DFT results

1. process CHF₂CN(g) + e⁻ → CHFCN(g) + F⁺(g) + 2e⁻, parent molecule: difluoroacetonitrile: ωB97M-V//ωB97X-D3(BJ) thermochemical threshold energy at 0 K 21.97 eV
2. Cl interstitial in a metal–insulator–metal stack of amorphous Al₂O₃ with Mo(110) electrodes, 2.6 Å from the electrode's outer plane at interface 1, 8.9×10¹³ per cm²: DFT-HSE06 (remark: one site in one model) number of Bader electrons that the electrode gains from the defect -0.48, Bader charge of the Cl atom -0.77 e
3. amorphous HfO2 with 6.7 OH per nm², after adsorbing 1.7 HCl per nm², reaction HCl(g) → HCl(surface, split or whole), 1.20 nm² cell: HSE06//r²SCAN+rVV10 (remark: not checked against measurements; one patch of a glass that a learned potential made) mean reaction energy (from zero up to this coverage) -1.22 eV, mean reaction energy (from 0.8 per nm² up to this coverage) -1.20 eV
4. hydrolysis of the Si-Si bond in SiH₂(OH)-Si(OH)₃ (a cluster model of silicon) in aqueous solution, 3 further explicit waters, in pure water, associative path: PBE0-D3(BJ)/SMD//B3LYP-D4 (remark: this method missed its lab check) Gibbs energy of the reactant complex relative to the separated reactants (25 °C) -3.0 kJ/mol, Gibbs energy of the first transition state relative to the separated reactants (Si-O forms and H transfer, 25 °C) 83.7 kJ/mol, Gibbs energy of the first intermediate relative to the separated reactants (adduct, 25 °C) 81.5 kJ/mol, Gibbs energy of the second transition state relative to the separated reactants (Si-Si breaks, 25 °C) 110.5 kJ/mol, Gibbs energy of the second intermediate relative to the separated reactants (with the bond broken and a new group on the center, 25 °C) 81.9 kJ/mol, Gibbs energy of the third transition state relative to the separated reactants (3 H transfers, 25 °C) 78.5 kJ/mol
5. amorphous InGaZnO4, reaction In-O + H2O → In-OH + H-O of one molecule with one In-O bond, at one 2.12 Å bond picked for a low transition state, with the attacked In bonded to 6 O, and the leaving O to 1 Zn and 2 In at angles of 116° and 138° to the bond: transition-state theory on r²SCAN+rVV10 (remark: not checked against measurements; a learned potential made the glass; other bonds change too; the search is unsure in glasses with a metal; the attacked bond doesn't fully break; no tunnelling or back reaction) log10 of the rate per bond in s⁻¹ (in equilibrium with the gas at 1 bar, 400 °C) 6.1, log10 of the rate per bond in s⁻¹ (in equilibrium with the gas at 1 bar, 900 °C) 5.5
6. the reaction CNC(CH2)NC* → CH2CNC* + CN* on Ru(0001): r²SCAN+rVV10//rev-vdW-DF2 (remark: the same calculation in rev-vdW-DF2 missed its lab check) activation barrier from the adsorbed reactant 1.14 eV
7. wurtzite GaN with Gd on 8.33% of the cation sites, (0001) film at -2% biaxial strain, one quasi-random Ga44Gd4N48 cell, uniform polarization reversal through the layered hexagonal structure: DFT (LDA) (remark: not checked against measurements) switching barrier 593.8 meV per formula unit, energy of the reversed state relative to the start, with the dopants left in place 0.4 meV per formula unit
8. Cu₂O(100) with 5.6 bridging OH/nm² (model of native copper oxide), reaction Ru(tmm)(CO)3 → Ru(tmm)(CO)2* + CO (Ru(tmm)(CO)3 = tricarbonyl(trimethylenemethane)ruthenium), 1.43 nm² cell, gas at 10 Pa: transition-state theory on HSE06-D3(BJ)//r²SCAN+rVV10 (remark: r2SCAN+rVV10 missed its lab check on sticking probabilities; the saddle may be that of another motion) Arrhenius activation energy of the reaction from the adsorbed state (250 °C) 1.81 eV, log10 of the rate constant of the reaction from the adsorbed state in s⁻¹ (250 °C) -5.7, log10 of the reverse rate constant in s⁻¹ (250 °C) 5.3, log10 of the reaction probability per collision (250 °C) -15.9
9. organosilicate glass (SiCOH) with two methyl groups to three Si (modelled as Si27C18O45H54), reaction Si-CH3 + HCl → Si-Cl + CH4 of one molecule with one Si-CH3 bond, at one 1.83 Å bond picked for a low transition state, with the attacked Si bonded to 3 O and 1 C, and the leaving C to 3 H and 1 Si at angles of 111°, 111° and 111° to the bond, at the transition state: r²SCAN+rVV10 (remark: the glass is a bond-switching model) Bader charge of the attacked Si 3.16 e, Bader charge of the leaving C -0.48 e, Bader charge of the molecule's Cl -0.70 e, Bader charge of the transferred H 0.10 e
10. wurtzite GaN in P63mc, vacancy of Ga next to interstitial H, charge 0, spin 1, about Cs symmetry, nucleus: Ga with 4 N at 1.93 to 1.95 Å, 1.93 Å from the atom with the most spin, mean of 2 alike, the lower in isotropic coupling's size of 2 such: DFT-HSE06 (remark: the isotropic part lacks core polarization) isotropic ⁶⁹Ga hyperfine coupling a -50.4 MHz, axial ⁶⁹Ga hyperfine coupling b (A∥ = a + 2b) 0.40 MHz
11. gas-phase reaction SeH(NCO) → Se + HNCO: transition-state theory on ωB97M(2)//PBE0-D3(BJ) (remark: not checked against measurements; the products need a change of spin) log10 of the high-pressure rate constant in s⁻¹ (200 °C) -6.7, log10 of the high-pressure rate constant in s⁻¹ (300 °C) -3.2, log10 of the high-pressure rate constant in s⁻¹ (400 °C) -0.7
12. gas-phase dissociative electron attachment e⁻ + Si(allyl)H3 → Si(allyl)H2 + H⁻: PBE0-D3(BJ)//ωB97X-D3(BJ) (remark: not checked against measurements) thermochemical threshold energy at 0 K 3.10 eV
13. process CClI(g) + e⁻ → CCl(g) + I⁺(g) + 2e⁻: B2GP-PLYP-D3(BJ)//ωB97X-D3(BJ) (remark: this method's mean absolute error is over its lab check's limit) thermochemical threshold energy at 0 K 12.15 eV
14. substitutional S at the Ni site 4.2 Å below the Al/Ni-terminated NiAl(110) surface: r²SCAN+rVV10 on rescaled rev-vdW-DF2 geometries (remark: the same calculation in rev-vdW-DF2 missed its lab check on pure metals) substitution energy (S taken from gaseous H2S minus H2, Ni returned to ferromagnetic solid Ni) 2.81 eV
15. *CCCHCHCCHO → *CCCHCHCCO + *H over Mo(111): harmonic transition-state theory on optB88-vdW//rev-vdW-DF2 (remark: the same calculation in rev-vdW-DF2 missed its lab check on barriers) log10 of the forward rate constant in s⁻¹ (200 °C) 9.5, log10 of the forward rate constant in s⁻¹ (300 °C) 10.2, log10 of the forward rate constant in s⁻¹ (400 °C) 10.6, log10 of the backward rate constant in s⁻¹ (300 °C, per site at unit coverages) 4.6
16. isolated neutral Ga–Pd atom pair, lowest electronic state found, spin-unrestricted: scalar-relativistic r²SCAN net number of unpaired spins (0.3 Å apart) 1, net number of unpaired spins (0.35 Å apart) 1, net number of unpaired spins (0.4 Å apart) 1, net number of unpaired spins (0.45 Å apart) 1, net number of unpaired spins (0.5 Å apart) 3, net number of unpaired spins (0.6 Å apart) 1
17. Zn and Hf co-doped wurtzite Al₀.₆₇Sc₀.₃₃N (2.08% and 2.08% of cation sites, respectively), stress-free, one quasi-random Al30Sc16HfZnN48 cell: r²SCAN+rVV10 (remark: this method missed its lab check) optical permittivity perpendicular to c 5.06, optical permittivity along c 5.33
18. wurtzite Al₀.₇₅Sc₀.₂₅N containing 2.08 at.% boron relative to total cations, stress-free, one quasi-random Al35Sc12BN48 cell: r²SCAN+rVV10 (remark: this method missed its lab check) electromechanical coupling kt² 16.2 %
19. an extra Pd atom in amorphous TaN, relaxed from the largest voids, mean over sites: DFT-r2SCAN (remark: not checked against measurements; a learned potential made the glass; the glass settled further at some sites) solution energy (against bulk Pd) 0.50 eV
20. amorphous mixed oxide of indium, gallium and zinc in the atomic proportions 5:1:3, O atom (bonded to 1 Ga and 2 Zn; 3.87 Å from the defect) at interstitial H (charge +1; as a hydroxyl; nearest metals Zn at 2.3 Å, In at 2.6 Å, In at 2.7 Å, In at 2.7 Å and Zn at 3.0 Å): HSE06 on r²SCAN geometries (remark: such values missed their lab check; a learned potential made the glass) quadrupole coupling C_Q of ¹⁷O 4.72 MHz
21. amorphous mixed oxide of indium, gallium and zinc in the atomic proportions 1:1:2, Ga atom (bonded to 4 O; 3.94 Å from the defect) at interstitial H (charge -1; as H on metal; nearest metals Ga at 1.6 Å, Ga at 2.4 Å, In at 2.4 Å, Zn at 2.5 Å and Zn at 3.2 Å): DFT-r2SCAN (remark: such values missed their lab check; a learned potential made the glass; usually not the lowest form at this charge) quadrupole coupling C_Q of ⁷¹Ga -13.2 MHz, field-gradient asymmetry η 0.46
22. dissociative attachment process e + NbBr₂ → Br + NbBr⁻ in the gas phase: ωB97M-V//ωB97X-D3(BJ) (remark: not checked against measurements; a ground state's spin is unsure) thermochemical threshold energy at 0 K 3.12 eV
23. diamond cubic silicon in #227, substitutional Sc impurity, net spin 0 μB at charge +1 and 1 μB at charge 0, in a metastable form at charge +1: HISS (remark: such values missed their lab check) vertical emission energy if radiative (electron capture at charge +1) 1.16 eV, vertical photoionization energy (hole release from charge +1) 0.26 eV
24. 4H-silicon carbide, Mn-for-Si substitution, 4H polytype, charge -1, spin 2, on the quasi-cubic site of Si, about Cs symmetry: PBEsol on HSE06 geometries net spin on all the C atoms 0.29 electrons, net spin on all the Mn atoms 3.37 electrons, net spin on all the Si atoms 0.34 electrons